crystal & symmetry & case & functional & result \\
\hline
TiTa2V5C4 & P3m1 & -4.5% biaxial strain in the (0001) plane, other dimensions held & GGA-PBEsol & mean distance to the nearest neighbour 2.003 Å; shortest distance from Ti to its first shell of neighbours 2.056 Å; longest distance from Ti to its first shell of neighbours 2.056 Å \\
Pt-Al compound PtAl$_7$ & Cmmm & on the lattice of NiAl7 & GGA-PBE & mean distance to the nearest neighbour 2.715 Å; mean distance from the Pt site to its 12 nearest neighbours 2.761 Å \\
strontium silver bismuth phosphide (SrAg$_2$BiP) & I4mm & on the lattice of SrPd2BiP & r2SCAN meta-GGA & mean distance to the nearest neighbour 2.685 Å; mean distance from the Ag site to its 2 nearest neighbours 2.477 Å \\
2H graphite (C) & - & +1% biaxial strain in the (0001) plane, other dimensions held & rev-vdW-DF2 & mean distance to the nearest neighbour 1.438 Å; shortest distance from C to its first shell of neighbours 1.438 Å; longest distance from C to its first shell of neighbours 1.438 Å \\
ordered Hf$_{0.5}$Zr$_{0.5}$O$_2$ & P-4m2 & +2.25% shear strain between [001] and [110] & GGA-PBEsol & mean distance to the nearest neighbour 2.065 Å; shortest distance from O to its first shell of neighbours 2.058 Å; longest distance from O to its first shell of neighbours 2.073 Å \\
Cr3Nb2WN6 & Cmmm & on the lattice of Ti3Nb2WN6 & GGA-PBEsol & mean distance to the nearest neighbour 2.135 Å; mean distance from the Cr site to its 6 nearest neighbours 2.142 Å \\
Fe2 O1 Se1 & Cmmm & +2% biaxial strain in the (001) plane, other dimensions held & GGA-PBEsol & mean distance to the nearest neighbour 2.132 Å; shortest distance from Fe to its first shell of neighbours 1.959 Å; longest distance from Fe to its first shell of neighbours 1.959 Å \\
RuCo2Ni2Si10 & I4mm & -2.25% biaxial strain in the (001) plane, other dimensions held & GGA-PBEsol & mean distance to the nearest neighbour 2.275 Å; shortest distance from Ni to its first shell of neighbours 2.266 Å; longest distance from Ni to its first shell of neighbours 2.313 Å \\
ordered In$_{0.6}$Al$_{0.4}$As$_{0.4}$Sb$_{0.6}$ & Imm2 & -3% uniaxial strain along [001], other dimensions held & GGA-PBE & mean distance to the nearest neighbour 2.645 Å; shortest distance from In to its first shell of neighbours 2.668 Å; longest distance from In to its first shell of neighbours 2.804 Å \\
ordered CsSn$_{0.5}$Ge$_{0.5}$Br$_3$ & P4/mmm & +1.5% shear strain between [100] and [001] & GGA-PBEsol & mean distance to the nearest neighbour 3.011 Å; shortest distance from Sn to its first shell of neighbours 2.817 Å; longest distance from Sn to its first shell of neighbours 2.898 Å \\
ordered In$_{1.5}$Al$_{0.5}$O$_3$ & Cm & on the lattice of Ga3AlO6 & GGA-PBE & mean distance to the nearest neighbour 1.947 Å; mean distance from the In site to its first shell of neighbours 2.084 Å \\
Sr2HfRuO6 & I4/m & +2% biaxial strain in the (001) plane, other dimensions held & GGA-PBEsol & mean distance to the nearest neighbour 2.134 Å; shortest distance from Hf to its first shell of neighbours 2.056 Å; longest distance from Hf to its first shell of neighbours 2.087 Å \\
Se1 Te1 Zr1 & - & 2D sheet & GGA-PBEsol & mean distance to the nearest neighbour 2.752 Å; height between the outermost atoms 3.526 Å; lattice constant a 3.747 Å; mean distance from the Zr site to its 6 nearest neighbours 2.795 Å \\
aluminum oxide (Al$_2$O$_3$) & C2/m & on the lattice of Ga2O3 & GGA-PBEsol & mean distance to the nearest neighbour 1.846 Å; mean distance from the Al site to its first shell of neighbours 1.934 Å \\
Ge1 Mo1 Si1 & Cmcm & +3.38% shear strain between [100] and [010] & GGA-PBE & mean distance to the nearest neighbour 2.630 Å; shortest distance from Ge to its first shell of neighbours 2.626 Å; longest distance from Ge to its first shell of neighbours 2.754 Å \\
gallium aluminum phosphide (Ga$_2$AlP$_3$) & P3m1 & on the lattice of Ga2AlAs3 & GGA-PBEsol & mean distance to the nearest neighbour 2.453 Å; mean distance from the P site to its 4 nearest neighbours 2.455 Å \\
SiO2 & P6222 & +2.4% biaxial strain in the (10-10) plane, other dimensions held & GGA-PBEsol & mean distance to the nearest neighbour 1.643 Å; shortest distance from Si to its first shell of neighbours 1.642 Å; longest distance from Si to its first shell of neighbours 1.647 Å \\
RuBr3 & P63/mcm & +2.4% biaxial strain in the (0001) plane, other dimensions held & r²SCAN+D3(BJ) & mean distance to the nearest neighbour 2.500 Å; shortest distance from Ru to its first shell of neighbours 2.500 Å; longest distance from Ru to its first shell of neighbours 2.500 Å \\
calcium zirconium nickel germanide (CaZrNi$_4$Ge$_4$) & C2/m & +1% biaxial strain in the (100) plane, other dimensions held & GGA-PBEsol & mean distance to the nearest neighbour 2.455 Å; shortest distance from Ge to its first shell of neighbours 2.292 Å; longest distance from Ge to its first shell of neighbours 2.483 Å \\
ordered Hf$_{0.25}$Ti$_{0.75}$Si & Pm & +1.5% biaxial strain in the (001) plane, other dimensions held & GGA-PBE & mean distance to the nearest neighbour 2.541 Å; shortest distance from Ti to its first shell of neighbours 2.594 Å; longest distance from Ti to its first shell of neighbours 2.857 Å \\
ordered SnTe$_{1.5}$S$_{0.5}$ & Cm & +3% biaxial strain in the (010) plane, other dimensions held & r²SCAN+D3(BJ) & mean distance to the nearest neighbour 2.812 Å; shortest distance from Te to its first shell of neighbours 2.916 Å; longest distance from Te to its first shell of neighbours 3.989 Å \\
ordered W$_{0.5}$Mo$_{0.5}$Se$_2$ & - & 2D sheet, +3% biaxial strain in its plane & DFT-LDA & mean distance to the nearest neighbour 2.527 Å; height between the outermost atoms 3.259 Å; shortest distance from W to its first shell of neighbours 2.525 Å; longest distance from W to its first shell of neighbours 2.531 Å \\
TiSi3O8 & P3 & on the lattice of GeSi3O8 & GGA-PBEsol & mean distance to the nearest neighbour 1.635 Å \\
Ti2Pd2GeSi & Pmn21 & on the lattice of Ti2Ni2GeSi & GGA-PBE & mean distance to the nearest neighbour 2.403 Å; mean distance from the Pd site to its 12 nearest neighbours 2.679 Å \\